DFT results

Crystal, Symmetry, Case, expt., Functional, Result
Sb2CuTe4, P3m1, in the Sb2AgTe4 lattice, -, LDA, calculated bandgap energy 0.00 eV
Si (silicon), C2/m, (010) plane strained biaxially by +1.2%, "unstrained Si (phase not stated): smallest direct gap 3.4 eV (4.2 K, at the Γ point)", LDA, calculated lowest direct bandgap 0.682 eV
ScSbTe, P4/nmm, -, -, PET-OMAD-S (machine-learned potential), volume 24.5 Å3/atom
Sn2ZnSe3, Immm, -, -, SOGGA, formation energy from the elements -0.40 eV per atom
AgNiCo3Nb, R3m, at a pressure of 6 GPa, -, r2SCAN, cell length a 4.658 Å; unit cell dimension c 11.86 Å; calculated density 9.753 g/cm³; average nearest-neighbor distance ⟨dNN⟩ 2.463 Å; minimum first-shell coordination distance d_min of Ni 2.382 Å; maximum distance from Ni to its first-shell neighbors 2.398 Å
D019 Ir3Mo, -, [1-100] axis strained uniaxially by +1.5%, -, r2SCAN, calculated bandgap energy 0.00 eV
ordered Hg0.5Mg0.5Se, R3m, -, -, vdW-DF, lowest optical phonon frequency at Γ (imaginary shown as negative) 25.30 cm-1
Hg3CdSTe3, Amm2, (001) plane strained biaxially by +1%, -, optPBE-vdW, calculated bandgap energy 0.00 eV